formula; case; functional; remark; result
gas-phase dissociation W(iPr)F5⁻ → W(iPr)F4⁻ + F; -; ωB97M-V//ωB97X-D3(BJ); not checked against measurements; dissociation energy at 0 K 5.10 eV
non-crystalline Si₃N₄ with 4.3 surface NH₂ and 4.3 surface NH per square nanometer; "reaction [C2H4S2]H* + MoCl5 → [C2H4S2]MoCl4* + HCl at a full inhibitor layer of 1,2-ethanedithiol (bound by ethanedithiol + NH2* → C2H5S2* + NH3; 3.4 per nm²), 1.16 nm² cell, gas at 10 Pa"; transition-state theory on r2SCAN+rVV10; "not checked against measurements; its edge-sharing tetrahedra may be unusually reactive; one patch of a glass that a learned potential made; the reference layer relaxed to a lower form; the slab has a lower form; with estimated vibrations"; "Arrhenius activation energy of the reaction from the adsorbed state (400 °C) 0.73 eV; log10 of the prefactor of the reaction from the adsorbed state in s⁻¹ (400 °C) 13.2; log10 of the rate constant of the reaction from the adsorbed state in s⁻¹ (400 °C) 7.7; log10 of the reverse rate constant in s⁻¹ (400 °C) 8.6; log10 of the reaction probability per collision (400 °C) -2.4"